{"compound": "La1 O6 Sc3", "space_group": "No. 146", "system": "neutral La vacancy, relative to the pure elements, supercell of 40 atoms", "method": "HSE06", "formation enthalpy [eV]": 13.0}
{"compound": "Mg5 O6 V1(010) surface", "space_group": "No. 12", "system": "4.5 Å thick film", "method": "LDA+U+SOC", "remark": "doubtful: it includes the strain energy of another functional's geometry", "E_surf [J/m2]": 2.3}
{"compound": "Mn3 Ta1 V2", "space_group": "No. 123", "system": "neutral vanadium vacancy, simulation box of 24 atoms", "method": "AM05", "DOS near EF (about ±0.4 eV) [states/eV per atom]": 0.740, "near-EF spin polarization [%]": -25.12, "net μ_spin per cell [μ_B]": 4.284, "largest local magnetic moment (spin contribution) [μ_B]": 1.006}
{"compound": "Sb3 Sn1 Te6", "system": "substitutional I impurity at the Te site (site 3 of 6) in a sheet, 1 in every 12 substituted", "method": "r2SCAN", "remark": "doubtful", "work function φ [eV]": 5.0}
{"compound": "As1 Au2 Rb1 S4", "space_group": "No. 23", "method": "r2SCAN", "hole conductivity effective mass (directional harmonic mean) [m_0]": 0.734}
{"compound": "Ta2WMoSe8", "space_group": "P3m1", "system": "S substituting for Se (site 1 of 8), 1 in 24", "method": "HSE06+D3(BJ)", "DOS near EF (about ±0.4 eV) [states/eV per atom]": 0.286}
{"compound": "O1 Sb1 Y1 Zn1(100) surface", "space_group": "No. 129", "system": "6.1 Å thick film", "method": "BEEF-vdW", "remark": "doubtful", "work function φ [eV]": 3.3}
{"compound": "TiRh", "system": "(001) film, about 8 Å thick, with Ir for the outermost Rh", "method": "HSE06", "work function φ [eV]": 4.6}